Crystal; Case; Method; Remark; Result
amorphous In-Ga oxide (In:Ga = 1:2); "Ga atom (neighbours O at 1.85, 1.85 and 1.89 Å; H at 1.55 Å; nearest metal Ga at 3.00 Å; 1.55 Å from the defect) at interstitial H (charge -1; as H on metal; nearest metals Ga at 1.5 Å, In at 2.7 Å, Ga at 2.8 Å, Ga at 3.5 Å and Ga at 3.6 Å)"; DFT-r2SCAN; "such values missed their lab check; a learned potential made the glass; usually not the lowest form at this charge; includes a lasting rearrangement of the glass; the sign means little, as η is near 1"; "NQCC C_Q for Ga-71 -24.1 MHz; quadrupolar asymmetry parameter ηQ 0.97"
dangling bond on a C atom bonded to three C, near the interface of SiO2 on diamond(111); 0.9 Å into the diamond from interface 2; DFT-HSE06; "one site in one model; this method failed its lab check on Si and SiC"; "vertical level above valence band of diamond (charge 0 to -1) 3.52 eV; reorganization energy in the final charge state, q = 0 → -1 0.32 eV; vertical level above valence band of diamond (charge -1 to 0) 2.84 eV; reorganization energy in the final charge state, q = -1 → 0 0.36 eV; mass-weighted distortion ΔQ (0/-1) 0.7 amu^½ Å"
Si42C10O64 model of amorphous silicon oxycarbide containing 9 at.% carbon and no hydrogen; reaction Si-C + H2S → Si-SH + H-C of one molecule with one Si-C bond, at one 1.94 Å bond picked for a low transition state, with the attacked Si bonded to 3 O and 1 C, and the leaving C to 4 Si at angles of 106°, 110° and 114° to the bond; transition-state theory on r²SCAN+rVV10; "not checked against measurements; the glass is a bond-switching model; may be several orders of magnitude too high; no tunnelling or back reaction"; "log10 of the rate constant in s⁻¹ from the pre-reaction complex at 25 °C -26.7; lg r at 25 °C (reaction frequency r per bond in s⁻¹, gas uptake equilibrated at 1 bar) -26.8"
additional H atom in a-Cu60Zr40; in one cell, at the most stable site, with nearby atoms Zr 2.05, Zr 2.06, Zr 2.13, Zr 2.15 Å away; DFT-r2SCAN; a learned potential made the glass; "QTAIM charge on H -0.76 e; est. partial vol. of H 1.7 Å3; displacement of the most displaced host atom (Zr) 0.05 angstrom"
H-Ge(100) surface (2×1, 1 H on each dimer atom); etch step (*Ge)2(*GeH)GeCl + HCl(g) → (*Ge)(*GeH)GeCl2 + *GeH (HCl breaking the Ge-Ge back bond), 1.28 nm² cell; r²SCAN+rVV10; its k-points omit Γ, so the gap may be too wide; "HOMO level of the slab before the etch step (E_vac = 0) -5.22 eV; lowest unoccupied level of the slab relative to the vacuum level before reaction -3.83 eV"
V_O defect in the interface region of Si4O5N2 on Si(001); 4.7 Å into the amorphous Si4O5N2 from interface 1, total charge 0, reaction: among the atoms of Si-Si + HF, a step that breaks F-H and forms Si-H and Si-F; DFT-r2SCAN; "one path at one site in one model; a more direct path may be much lower; may include a change elsewhere in the stack; the products have a lower arrangement; not checked against measurements"; activation energy for the reverse reaction, Ea,r 4.07 eV
monoclinic HfO2(010) between TiN(001) electrodes with 7.5 more O per nm²; "N atom (bonded to 6 Ti at 2.09 to 2.24 Å; 2.9 Å from the defect's centre; 4.4 Å into the electrode from the electrode's other outer plane) at O on N's site (4.4 Å into the electrode from the electrode's outer plane) in a stack"; PBEsol ΔSCF on r²SCAN geometries; "atoms' shifts narrowly missed their lab check; one small model of the interface"; "Fermi-level-referenced N 1s binding energy (calibrated with one measured line) 397.17 eV; ΔBE of N 1s (reference: mean line inside the electrode, defect absent) -0.12 eV; initial-state (IS) core-level shift ΔEIS of N 1s, with the mean binding energy inside the electrode of the defect-free system taken as zero -0.11 eV; final-state contribution to the N 1s core-level shift relative to the mean line inside the electrode without the defect -0.01 eV"
AlF3 in the amorphous phase; ligand transfer F* + Hacac → acac* + HF, which hands acac to a top Al atom (originally bonded to 5 F), 1.39 nm² cell; HSE06-D3(BJ)//r²SCAN+rVV10; "not checked against measurements; one site of one small amorphous model"; "adsorption energy E_ads prior to reaction, with negative values for exothermic adsorption -2.09 eV; energy change from the separated reactants to the products as adsorbed, desorption not included -1.10 eV; reaction energy from the separated reactants to the separated products, in the surface's lowest form found -0.45 eV"
Si–O bond-breaking reaction of the SiO2 model cluster Si(OSiH3)(OH)2-OH with HF and HCl in water; 3 further explicit waters, etchant at 1 mol/L, its parts already together, associative path; r²SCAN-D4/SMD//B3LYP-D4; this method missed its lab check; "free energy of the pre-reaction complex with respect to the isolated reactants at 25 °C 9.9 kJ/mol; Gibbs energy change at 25 °C on going from the separated reactants to transition state 1 (Si-F formation accompanied by 3 H transfers) 52.4 kJ/mol; Gibbs energy change from the separated reactants to the first intermediate (adduct) at 25 °C 19.8 kJ/mol; G_rel of intermediate 2 (adduct, 25 °C, reference: reactants at infinite separation) 18.2 kJ/mol; ΔG‡(TS2) with respect to the separated reactants for Si–O bond scission at 25 °C 23.0 kJ/mol; Gibbs free energy of the product complex relative to the separated reactants at 25 °C -13.1 kJ/mol"
α-cristobalite SiO2(101) with a single-silanol density of 4.9 nm⁻²; band of the rock of CH3 bonded to O (4 modes per cell) at the reacting site after the step O-Hf(OMe)3* + H2S → O-Hf(OMe)2(SH)* + MeOH (earlier: Hf(OMe)4 monomer binds at O-H and loses OMe as MeOH), 1.6 nm² cell; DFT-PBEsol; "not checked against measurements; the product may have lower forms; rough, from few k-points"; total in-plane IR intensity per cell (both components added) 130 km/mol
monoclinic ZrO2; complex formed by F at the O position and F at the O position (F_O–F_O), charge +1, spin 1/2, on the O site with 3 Zr at a mean 2.09 Å and the O site with 3 Zr at a mean 2.09 Å, about C1 symmetry, nucleus: Zr with 7 O at 2.07 to 2.27 Å, 3.28 Å from the atom with the most spin; DD-PBE0 on HSE06 geometries; -; N↑ − N↓ in the atom's Voronoi cell 0.116 electrons
Al(OH)2(H2O)-OAl(OH)2(H2O) + H2C2O4 Al-O bond-cleavage step in water, on a cluster model of Al2O3; 3 further explicit waters, etchant at 1 mol/L, a path on which the metal first binds the new group; r²SCAN-D4/SMD//B3LYP-D4; "this method missed its lab check; includes the metal's uptake of water; the metal may hold too few waters; forms with a further bridge, which can be much lower, were left out"; "free energy of the pre-reaction complex with respect to the isolated reactants at 25 °C -60.2 kJ/mol; ΔG of TS1 for Al-O bond formation at 25 °C with respect to the separate reactants -24.0 kJ/mol; Gibbs free energy at 25 °C of intermediate Int1 (after the metal binds a new ligand other than water, before bond cleavage) referenced to the infinitely separated reactants -66.4 kJ/mol; free energy of the second transition state (formation of the Al–O bond) relative to the isolated reactants at 25 °C -40.8 kJ/mol"